First-principles data

| compound | case | functional | force pulling the N back (at 82.36 fs) [eV/Å] |
|---|---|---|---|
| (110)-oriented copper with 11.2 × 10¹⁴ nitrogen atoms/cm² added to its bare surface | recoil ejection of N from the surface, kick along the outward normal to the N atom, which has 4 N-Cu bonds to the surface and is outermost, 0.72 nm² cell at 0 K, one trajectory after a recoil of 6.331 eV | r2SCAN molecular dynamics | 0.09 |